crystal, case, theory, remark, result
CH3CC* dissociation to CH2CC* + H* on Si-terminated PtSi(011) (cell axes ordered b < a < c), -, r²SCAN+rVV10//rev-vdW-DF2, the same calculation in rev-vdW-DF2 missed its lab check, activation energy from the adsorbed reactant 1.26 eV
reaction Ir(MeCp)(cod)* → Ir(cyclo[C(CH2)CHCHCHCH])(cod)* + H* on Ir(111), "cod: 1,5-cyclooctadiene", rev-vdW-DF2, this method missed its lab check, activation energy from the adsorbed reactant 0.61 eV; saddle-point energy with respect to the gaseous reactant -0.69 eV
decomposition of surface-bound CCHCHO to surface-bound CCHCO and hydrogen adatom on Ru(0001), -, RPBE//rev-vdW-DF2, -, activation energy from the adsorbed reactant 0.50 eV
the reaction CH3CH2CC* → CH3CHCC* + H* on Co/Si-terminated CoSi2(110), -, optB88-vdW//rev-vdW-DF2, the same calculation in rev-vdW-DF2 missed its lab check, activation energy from the adsorbed reactant 0.90 eV
reaction Mo((CH3)3CN)2(N(CH3)2)2* → Mo(CH3C(CH2)(CH3)N)((CH3)3CN)(N(CH3)2)2* + H* on Mo(110) precovered with 4.6 O per nm², surface cell area 1.75 nm², r²SCAN+rVV10//rev-vdW-DF2, the same calculation in rev-vdW-DF2 missed its lab check on clean surfaces' barriers, "activation energy from the adsorbed reactant 1.13 eV; saddle-point energy with respect to the gaseous reactant -3.59 eV; transition-state destabilisation relative to the clean surface, both energies referenced to the gas (positive = less stable) 0.89 eV"
CF3CO(a) → CF3(a) + CO(a) on iodine-precovered rhodium (111) at 4.0 I nm⁻², surface cell area 1.01 nm², rev-vdW-DF2, this method missed its lab check on clean surfaces' barriers, "activation energy from the adsorbed reactant 1.44 eV; reverse reaction barrier with respect to separately adsorbed products 2.36 eV; transition-state destabilisation relative to the clean surface, both energies referenced to the gas (positive = less stable) 0.22 eV"
bond-breaking step that turns adsorbed CH3CH(C)CH3 into adsorbed CH3C(C)CH3 plus hydrogen adatom on Al/Ni-terminated NiAl(110), -, r²SCAN+rVV10//rev-vdW-DF2, the same calculation in rev-vdW-DF2 missed its lab check, activation energy from the adsorbed reactant 0.70 eV
CH3NH* dissociation into CH3* + NH* on ScSi(010) with a mixed Sc/Si termination (c < a < b), -, r²SCAN+rVV10//rev-vdW-DF2, the same calculation in rev-vdW-DF2 missed its lab check, activation energy from the adsorbed reactant 1.97 eV
bond-breaking step that turns adsorbed RhI3 into adsorbed RhI2 plus iodine adatom on Al/Rh-terminated RhAl(110), -, rev-vdW-DF2, this method missed its lab check, activation energy from the adsorbed reactant 0.09 eV; saddle-point energy with respect to the gaseous reactant -6.14 eV
reaction MoBr* → Mo* + Br* on Mo/N-terminated β-Mo2N(001), -, RPBE//rev-vdW-DF2, -, activation energy from the adsorbed reactant 0.64 eV
decomposition of surface-bound AlH2Cl to surface-bound AlHCl and hydrogen adatom on W(110), -, RPBE//rev-vdW-DF2, -, activation energy from the adsorbed reactant 0.03 eV; saddle-point energy with respect to the gaseous reactant -2.87 eV
breakdown of CH2NH2 already adsorbed on Al/Sc-terminated Al3Sc(111) into CH2* and NH2*, -, optB88-vdW//rev-vdW-DF2, the same calculation in rev-vdW-DF2 missed its lab check, activation energy from the adsorbed reactant 1.11 eV
Ir–ligand bond breaking in Ir(CH3C(CH2)CH3)F5* to produce IrF5* + CH3C(CH2)CH3* on the Al/Ir-terminated IrAl(110) slab, -, RPBE//rev-vdW-DF2, "the path may rise further; only an estimate, as no saddle converged", activation energy from the adsorbed reactant 0.25 eV
reaction AlCpI* → Al(Cp)* + I* on Al-terminated γ-TiAl(110), -, r²SCAN+rVV10//rev-vdW-DF2, the same calculation in rev-vdW-DF2 missed its lab check; the slab's lower magnetic state isn't used, activation energy from the adsorbed reactant 0.09 eV
dissociation of adsorbed CHCHCHC into CHCHCC* and H* on Al-terminated Al3Ti(110), -, RPBE//rev-vdW-DF2, -, activation energy from the adsorbed reactant 1.16 eV
reaction W(CH3C(CH2)(CH3)N)((CH3)3CN)* → W((CH3)3CN)* + CH3C(CH2)(CH3)N* on Si-terminated tetragonal WSi2(112), -, r²SCAN+rVV10//rev-vdW-DF2, the same calculation in rev-vdW-DF2 missed its lab check; the saddle has no imaginary mode on a rigid slab, activation energy from the adsorbed reactant 1.74 eV
Br–H bond scission in HBr* to give Br* and H* on Si-terminated hexagonal MoSi2(10-11), -, rev-vdW-DF2, this method missed its lab check, activation energy from the adsorbed reactant 0.06 eV; saddle-point energy with respect to the gaseous reactant -0.23 eV
the reaction SiH3N(CH3)2* → N(CH3)2* + SiH3* on Si-terminated TaSi2(10-12), -, rev-vdW-DF2, this method missed its lab check; the saddle has no imaginary mode on a rigid slab, activation energy from the adsorbed reactant 0.30 eV; saddle-point energy with respect to the gaseous reactant -1.36 eV
reaction AlH(dmap)* → AlH* + dmap* on Cu(111), dmap: 1-dimethylamino-2-propoxide, optB88-vdW//rev-vdW-DF2, the same calculation in rev-vdW-DF2 missed its lab check; the saddle has no imaginary mode on a rigid slab; DFT didn't follow the whole path, activation energy from the adsorbed reactant 1.69 eV
the reaction Al(C2H5)2F* → Al(C2H5)F* + C2H5* on Al-terminated RuAl(100), -, rev-vdW-DF2, this method missed its lab check, activation energy from the adsorbed reactant 0.87 eV; saddle-point energy with respect to the gaseous reactant -1.21 eV
dissociation of adsorbed CHNH into HCN* and H* on Si-terminated Mo3Si(110), -, rev-vdW-DF2, this method missed its lab check, activation energy from the adsorbed reactant 1.38 eV
reaction Al(CH3CH(CH2)CH3)2(iPr-amd)* → Al(CH3CH(CH2)CH3)2* + iPr-amd* on Al-terminated θ-CuAl2(001), "iPr-amd: N,N'-diisopropylacetamidinate", rev-vdW-DF2, this method missed its lab check, activation energy from the adsorbed reactant 0.38 eV; saddle-point energy with respect to the gaseous reactant -0.74 eV
reaction Nb(N(CH3)2)2* → Nb(CH3NCH2)(N(CH3)2)* + H* on Si-terminated NbSi2(10-12), -, rev-vdW-DF2, this method missed its lab check, activation energy from the adsorbed reactant 1.17 eV
the reaction CCN* → CN* + C* on Si-terminated MnP-type RhSi(011) (axes b < a < c), -, r²SCAN+rVV10//rev-vdW-DF2, the same calculation in rev-vdW-DF2 missed its lab check, activation energy from the adsorbed reactant 2.01 eV